Calculated properties

At the PW91 level, InGa2AlP4 [Pm] (remark: doubtful: it includes the strain energy of another functional's geometry) shows an energy of mixing from Ga3AlP4 and In3AlP4 in the Amm2 structure of 16.92 meV/atom.